Simulation summary

r2SCAN, with faces that a learned potential relaxed and DFT didn't gives BaBe2(BO3)2 in C2/m a formation energy of a 5 nm nanoparticle from MLIP-relaxed slabs (no DFT relaxation) of -2.869 eV per atom.